Simulation summary

orthorhombic Si₃Al₅ (Cmmm, #65) (in the unit cell of Ga₃Al₅) was studied in r²SCAN, where its mean Si-site bond distance (CN = 12) equals 2.855 angstrom.